Calculated properties

Within r2SCAN, the La-Ni compound LaNi$_{8}$ (space group C2/m) is found to have an energy of formation of 0.0 eV per atom.
Within r2SCAN, Th2SeS3 (space group Pmc21) is found to have a density of 7.60 g/cm³, an energy above competing phases of 7 meV/atom and a cohesive energy of 6.12 eV/atom.
Cs2SnAs2O6 (space group P-3m1) was studied in r²SCAN+rVV10, where its energy of formation equals -1.7 eV per atom.
CrNiAs (chromium nickel arsenide) (space group P$\bar{6}$2m) (non-spin-polarized) was studied in r2SCAN, where its bulk modulus equals 208 GPa.
Within r²SCAN+D4, (C2H3N)2(Br2) (space group C2/m) is found to have a net moment of 0.0 μB per atom.
sodium germanate (space group Cmc2$_{1}$) was studied in r2SCAN, where its density equals 3.36 g/cm³, its energy above competing phases equals -60 meV/atom and its cohesive energy equals 4.37 eV/atom. As measured, it has a density of 3.31 g/cm³ (295 K).
Within r2SCAN, the Nb-Ga-Al compound NbGaAl$_{2}$ (space group I4/mmm) is found to have an energy of formation of -0.5 eV per atom.
Within r²SCAN+U, RbRa3Co4O12 (space group Pmm2) (remark: the magnetic order is undecided) is found to have a net moment of 0.0 μB per atom.
TlAuS$_{2}$ (thallium gold sulfide) (space group P4/mbm) was studied in HSE06, where its calculated least direct gap equals 1.27 eV.
Li$_{3}$ZnF$_{5}$ (lithium zinc fluoride) (space group I4$_{1}$) (non-spin-polarized) was studied in r²SCAN+U, where its density equals 3.42 g/cm³.
GaSeBr (space group Pnnm) was studied in r²SCAN+rVV10, where its energy of formation equals -0.8 eV per atom.
Within r²SCAN+rVV10, La$_{2}$CuRhO$_{6}$ (lanthanum copper rhodium oxide) (space group R$\bar{3}$) is found to have a largest atomic moment of 0.81 μB, a magnetisation of 0.19 T and a lead of parallel spins over the best other order of 27 meV per magnetic atom.
AlB2-type scandium diboride was studied in PBE, where its density equals 3.67 g/cm³, its energy above competing phases equals -448 meV/atom, its cohesive energy equals 6.38 eV/atom and its states at Fermi level equals 0.32 per eV per atom. When it is measured, the density is 3.67 g/cm³ (hexagonal).
Within r²SCAN+rVV10, CdAs (cadmium arsenide) (space group I4/mmm) is found to have a calculated band gap of 0.0 eV.
AlMoO$_{4}$ (aluminum molybdenum oxide) (space group P$\bar{4}$2$_{1}$m) was studied in r²SCAN+U, where its bulk modulus equals 240 GPa.
KNi$_{3}$P$_{2}$ (potassium nickel phosphide) (space group P6$_{3}$/mmc) was studied in r2SCAN, where its volume equals 16 Å³ per atom.